{"formula": "NbAs", "sg": "I41md", "case": "free-standing 0.69 nm thick (100) film, 4 atomic layers, with 2.4 O atoms/nm² adsorbed in an ordered layer on the top face, 300 K, current along [001]", "xc": "RPBE on rescaled r2SCAN geometries", "remark": "not checked against measurements; a slightly lower magnetic state may exist", "width-normalized ballistic conductance [G₀/nm]": 1.34, "specific ballistic conductance Gb/A [×10¹⁵ S/m²]": 0.149, "bulk-normalized ballistic conductance per area": 6.72, "fraction of bulk conductivity at the same constant scattering time": 4.77}
{"formula": "hydroxylated (101) face of α-cristobalite SiO2 with 4.9 OH nm⁻² present as single silanols", "case": "band of the Si-O stretch of OH bonded to Si (mixed with the motion of the slab's own bonds; one mode per cell) at the reacting site before the step O-HfCl3* + H2Se → O-HfCl2(SeH)* + HCl (earlier: HfCl4 binds at O-H and loses Cl as HCl), cell area 1.6 nm²", "xc": "rev-vdW-DF2", "remark": "not checked against measurements", "IR band intensity per simulation cell (electric field along the surface normal) [km/mol]": 1.2}
{"formula": "antiparallel bilayer in AbC AcB stacking made of CdI2-type ZnBr2 lying on SnS2", "case": "anion positions in capital letters, lowest plane first, strained to remove the lattice mismatch", "xc": "rev-vdW-DF2", "remark": "not checked against measurements", "out-of-plane potential difference (top minus bottom, in vacuum) [mV]": 141.0, "interlayer shear mode (SM) frequency for rigid layers [cm^-1]": 16.2, "layer-breathing phonon frequency with the layers treated as rigid [cm^-1]": 30.3}
{"formula": "self-trapped holes (a peroxide at charge +2) in amorphous Ga-Zn oxide (Ga:Zn = 1:5)", "case": "on atoms within several Å of an O site at the top of the valence band, initially bonded to Zn at 1.90, 1.98, 1.98, 2.01 Å, Fermi energy at the CBM, with respect to the defect-free film", "xc": "hybrid DFT (HSE06)", "remark": "a learned potential made the glass; not checked against measurements, and a related check on crystals missed; one site in one model", "charged-state formation energy (q = +2) [eV]": 3.44}
{"formula": "bare θ-TaN(0001), ending in Ta", "case": "ordered monolayer of the amine C8H19N (R-NH2 → RNH2*, R = octyl), 5.38 molecules per nm², 2 per cell", "xc": "rev-vdW-DF2", "remark": "this kind of calculation missed its lab check; such tilts were far too large", "mean polar angle of the tail axes w.r.t. the surface normal [deg]": 24.5}
{"formula": "[V(SO4)(H2O)5]+ in water", "case": "octahedral, triplet, ligand bound by 1 sulfuryl O; ligand, in any protonation state: sulfate", "xc": "ωB97M-V/SMD//B3LYP-D4 with no outer waters", "Wiberg bond index between V and the ligand's sulphuryl O": 0.64, "min. V–O(aqua) Wiberg bond order (WBO)": 0.33, "greatest V–Ow Wiberg index among the water ligands": 0.38}
{"formula": "theta-Al2O3", "sg": "C2/m", "case": "Si on Al's site next to Si on Al's site, charge +1, spin 1/2, on the Al site with 4 O at a mean 1.77 Å and the Al site with 4 O at a mean 1.77 Å, about Cs symmetry, nucleus: Al with 6 O at 1.85 to 1.99 Å, 3.28 Å from the atom with the most spin, mean of 2 alike", "xc": "r2SCAN on HSE06 geometries", "remark": "this charge is never the stable one; the isotropic part lacks core polarization", "²⁷Al isotropic hyperfine coupling constant [MHz]": 31.5, "²⁷Al anisotropic hyperfine constant b (A∥ = a + 2b) [MHz]": 1.68}
{"formula": "amorphous oxide with a metal composition of In:Ga:Zn = 1:4:1", "case": "O atom (bonded to 3 Ga; 2.93 Å from the defect) at an O vacancy (charge +2; the missing O was bonded to 3 Ga; nearest metals Ga at 2.4 Å, Ga at 2.8 Å, Ga at 2.9 Å, Ga at 3.2 Å and Ga at 3.3 Å)", "xc": "HSE06 on r2SCAN geometries", "remark": "such values missed their lab check; a learned potential made the glass; includes a lasting rearrangement of the glass", "¹⁷O quadrupolar coupling constant C_Q [MHz]": 4.88}
{"formula": "dinickel silicide", "sg": "Pnma", "case": "free-standing [100] nanowire (d = 0.81 nm), longitudinal transport at 300 K, one 24-atom Ni16Si8 unit per period", "xc": "DFT (r2SCAN)", "remark": "not checked against measurements; partly reconstructed from the ideal cut; very sensitive to the Fermi level", "conductance in the ballistic limit [G₀]": 2.33, "specific ballistic conductance Gb/A [×10¹⁵ S/m²]": 0.349, "bulk-normalized ballistic conductance per area": 0.513, "fraction of bulk conductivity at the same constant scattering time": 0.320}
{"formula": "wurtzite AlN", "sg": "P63mc", "case": "C on N's site next to Ge on Al's site, charge +1, spin 1/2, about Cs symmetry, nucleus: N with 4 Al at 1.89 to 1.91 Å, 3.02 Å from the atom with the most spin, mean of 2 alike", "xc": "hybrid DFT (HSE06)", "smallest-magnitude principal value of the ¹⁴N hyperfine tensor [MHz]": 1.95, "¹⁴N HFC principal value Aii (second largest in magnitude) [MHz]": 1.99, "principal ¹⁴N hyperfine coupling constant of largest magnitude [MHz]": 10.6, "core spin-polarisation contribution to the ¹⁴N Fermi contact term [MHz]": -2.76}
{"formula": "monoclinic hafnium oxide", "sg": "P2_1/c", "case": "scandium dopant on a hafnium site next to a niobium dopant on a hafnium site, charge -1, spin 1/2, about C1 symmetry, nucleus: Hf with 7 O at 2.05 to 2.25 Å, 3.4 Å from the atom with the most spin", "xc": "DD-PBE0 on HSE06 geometries", "remark": "hardly checked against measurements for such a metal; the isotropic part lacks core polarization", "A_iso(¹⁷⁷Hf) [MHz]": 5.63, "dipolar ¹⁷⁷Hf hyperfine coupling constant T (A∥ = a_iso + 2T) [MHz]": 0.53}
{"formula": "glassy In2O3", "case": "In atom (bonded to 5 O; to 6 O without the defect; 2.99 Å from the defect) at interstitial H (charge -1; as a hydroxyl; nearest metals In at 2.5 Å, In at 2.6 Å, In at 2.6 Å, In at 2.7 Å and In at 3.0 Å)", "xc": "DFT (r2SCAN)", "remark": "not checked against measurements; a learned potential made the glass; it may ionize in a larger cell; metals trap two of the electrons, and in HSE06 such forms are almost never as stable as charge +1; includes a lasting rearrangement of the glass; without the cell's charged background, about 0.2 eV higher per unit of positive charge; with the core hole its sign may differ", "initial-state In 1s binding energy relative to the average for indium in the defect-free film [eV]": 0.06, "initial-state In 1s core-level binding energy shift relative to the same atom in the defect-free structure [eV]": 0.33}
{"formula": "tungstenite (tungsten disulfide)", "sg": "P6_3/mmc", "case": "tungsten vacancy defect, total spin moment of 0 μB in the 0 charge state and 1 μB in the -1 charge state", "xc": "DFT (r2SCAN)", "total mass-weighted distortion ΔQ (0/-1) [amu^½ Å]": 1.38, "maximum atomic displacement between charge states 0 and -1 [Å]": 0.06}
{"formula": "β-Si3N4(10-10) with surface densities of 4.5 nm⁻² for NH2 and 4.5 nm⁻² for NH", "case": "band of the antisymmetric Si-N stretch of NH bonded to two Si (one mode per cell) at the reacting site after the step N-H* + SiMe3(NMe2) → N-SiMe3* + HNMe2, cell area 1.3 nm²", "xc": "rev-vdW-DF2", "remark": "not checked against measurements; the product may have lower forms", "IR band intensity per simulation cell (electric field along the surface normal) [km/mol]": 150}
{"formula": "bare W(110)", "case": "reaction NH3 → NH2* + H* (dissociative adsorption), 1.13 nm² cell", "xc": "r2SCAN+rVV10", "q_Bader of the reacting W atom at the TS [e]": 0.06, "q_Bader of the reacting N atom at the TS [e]": -1.20, "q_Bader of the reacting H atom at the TS [e]": 0.09}
{"formula": "nickel disilicide", "sg": "Fm-3m", "case": "solute Ag atoms, rich limits from the elemental reference phases or the onset of spontaneous vacancy formation, neglecting secondary compound phases", "xc": "optB86b-vdW on r2SCAN geometries", "remark": "not checked against measurements", "Ni-rich equilibrium activation enthalpy of interstitial diffusion, with its most stable site as the zero of energy [eV]": 5.02, "Si-rich equilibrium activation enthalpy of interstitial diffusion, with its most stable site as the zero of energy [eV]": 4.52}